- m-O₂Zr, Ba_Zr, charge -1, spin 1/2, about C1 symmetry, nucleus: Zr with 7 O at 2.01 to 2.74 Å, 2.74 Å from the atom with the most spin: PBEsol on HSE06 geometries (remark: this charge is never the stable one; the isotropic part is numerically unsure by about 3 MHz; the isotropic part lacks core polarization) ⁹¹Zr isotropic hyperfine coupling constant 7.67 MHz
- HfO₄Zr (No. 7), (Al_Hf–Ti_Hf) defect complex, polar orthorhombic phase, Hf and Zr in alternate (001) planes, charge 0, spin 1/2, about C1 symmetry, nucleus: Zr with 7 O at 2.01 to 2.28 Å, 2.25 Å from the atom with the most spin: r2SCAN on HSE06 geometries (remark: a lower, rearranged state exists; the isotropic part is numerically unsure by about 3 MHz; the isotropic part lacks core polarization; in a test radical the isotropic part was over 25% off the all-electron value) ⁹¹Zr isotropic hyperfine coupling constant 4.83 MHz